Computed values

HSE06 (relaxed in HSE06) + transition-state theory with r2SCAN prefactors predicts that oxygen vacancy (V_O) in amorphous indium zinc oxide with In:Zn = 1:2 (156-atom sample no. 2) (remark: a learned potential made the glass; not checked against measurements; corrected for the glass's own relaxation) has a lg(D / cm² s⁻¹) at 100 °C for q = +2 of -16.0, a lg(D / cm² s⁻¹) at 200 °C for q = +2 of -12.7, a lg(D / cm² s⁻¹) at 300 °C for q = +2 of -10.6 and a lg(D / cm² s⁻¹) at 400 °C for q = +2 of -9.1.